[PBE0-D3(BJ)//ωB97X-D3(BJ)] In(NCO)2⁺ + NCO + 2e⁻ channel in electron ionization of gas-phase In(NCO)3 (remark: not checked against measurements): 0 K thermochemical limit for the reaction = 11.56 eV
[PBE0-D3(BJ)//ωB97X-D3(BJ)] the gas-phase ion-pair formation e⁻ + ZnMe(CH2SiMe3) → ZnMe⁻ + CH2SiMe3⁺ (rearranged) + e⁻ (remark: not checked against measurements): 0 K thermochemical limit for the reaction = 8.72 eV
[B2GP-PLYP-D3(BJ)//ωB97X-D3(BJ)] gas-phase dissociative ionization e⁻ + AlMe2(SiMe3) → AlMe(SiMe3)⁺ + CH3 + 2 e⁻ (remark: not checked against measurements): 0 K thermochemical limit for the reaction = 8.95 eV
[ωB97M-V//ωB97X-D3(BJ)] gas-phase EI fragmentation pathway B(SiH3)Cl2 + e⁻ → B(SiH3)Cl + Cl⁺ + 2e⁻ (remark: not checked against measurements): 0 K thermochemical limit for the reaction = 18.11 eV